DFT results

r2SCAN with HSE06 band edges run on cubic hafnium(IV) nitride (space group I-43d, no. 220), Sc at the Hf position (ScHf), μ_i fixed by the host's decomposition phases finished: defect formation energy at mid-gap = 0.62 eV
r2SCAN with spin–orbit coupling run on F6MoRb2 (space group P-3m1, no. 164) finished: Mo orbital moment for magnetization along the c axis = -0.059 μ_B, F orbital moment for magnetization along the c axis = 0.002 μ_B, m_L(Mo) with spins along the a direction = -0.145 μ_B, m_L(F) with spins along the a direction = -0.002 μ_B
r2SCAN+rVV10 run on ordered La3IrTe0.5Se1.5 (space group C2/m, no. 12) finished: V_zz at the Ir nucleus = 19.7 ×10²¹ V/m², EFG asymmetry parameter η at the Ir site = 0.71, absolute value of eQV_zz/h at the iridium nucleus = 389 MHz, max. NQR freq. (Ir) = 210 MHz
r2SCAN run on GaNi4Pt (space group Imma, no. 74) finished: V_zz at the Pt nucleus = 3.74 ×10²¹ V/m², EFG asymmetry parameter η at the Pt site = 0.79
r2SCAN run on Cu3SiO4 (space group I-42m) finished: spin-wave stiffness coefficient = 485 meV Å², exchange stiffness constant = 2.2 pJ/m
r2SCAN with HSE06 band edges run on BaN8OSi6 (space group Imm2, no. 44), Mn at the Si position (MnSi), reduced coordinates (0.2, 0.34, 0.97), position 8e finished: (2-/3-) CTL below the CBM = 0.22 eV
r2SCAN with spin–orbit coupling run on Co3K2Se4 (space group Fmmm, no. 69) finished: MCA constant = 0.066 MJ/m³, E_MCA = 0.028 meV per magnetic atom
r2SCAN+rVV10 with HSE06 band edges run on LaInO3(010)/Sn(100) interface finished: n-type barrier height = 1.65 eV